- methyl-terminated OSG (SiCOH) with Me/Si ≈ 0.67 (Si27C18O45H54 cell), reaction Si-CH3 + HCl → Si-Cl + CH4 of one molecule with one Si-CH3 bond, attack on Si bonded to 3 O and 1 C, cleaving one typical 1.84 Å bond to C that carries 3 H and 1 Si, at 111°, 111° and 111° to that bond: transition-state theory on r2SCAN+rVV10 (remark: not checked against measurements; the glass is a bond-switching model; no tunnelling or back reaction) log10 of the frequency factor in s⁻¹ at 900 °C, zero-point term included 12.8